crystal & symmetry & functional & remark & bulk over shear modulus & longitudinal sound speed [km/s] & transverse sound speed [km/s] & mean sound speed [km/s] & Debye temperature [K] & minimum lattice thermal conductivity [W/(m K)] \\
\hline
CdGeN$_{2}$ & I$\bar{4}$2d, tetragonal & DFT (r2SCAN) & - & 2.21 & 6.22 & 3.30 & 3.69 & 467 & 1.3 \\
C$_{12}$H$_{10}$Br$_{2}$FeN$_{2}$O$_{6}$ & P2$_{1}$/c, monoclinic & r2SCAN+rVV10 & - & 2.11 & 4.25 & 2.29 & 2.55 & 347 & 1.0 \\
Ca$_{2}$Cr$_{3}$O$_{8}$ & P$\bar{1}$, triclinic & r2SCAN+U & - & 2.42 & 7.44 & 3.84 & 4.30 & 564 & 1.6 \\
SrSe$_{2}$ & C2/c, monoclinic & r2SCAN+rVV10 & - & 2.17 & 3.71 & 1.98 & 2.22 & 215 & 0.45 \\
YHf$_{2}$P$_{3}$ & P$\bar{3}$m1, trigonal & DFT (r2SCAN) & metallic, and in good metals electrons carry most of the heat & 1.61 & 5.52 & 3.22 & 3.57 & 397 & 0.93 \\
MnNiZnGa & F$\bar{4}$3m, cubic & DFT (r2SCAN) & metallic, and in good metals electrons carry most of the heat & 4.10 & 4.70 & 2.02 & 2.28 & 289 & 0.88 \\
RuRh2Au & P4/mmm & DFT (r2SCAN) & metallic, and in good metals electrons carry most of the heat & 2.21 & 5.21 & 2.77 & 3.09 & 377 & 1.0 \\
CaAgP & P-62m & DFT (r2SCAN) & - & 1.63 & 5.17 & 3.00 & 3.33 & 366 & 0.85 \\